KMgPCl6 in P312, +3.6% biaxial strain in the (10-10) plane by HSE -> theoretical direct band gap 4.195 eV
orthorhombic HfO4Sn in Pmmm, orthorhombic, on the lattice of SnGeO4 by HSE (remark: without LO-TO splitting) -> highest Γ-point phonon frequency 976 cm⁻¹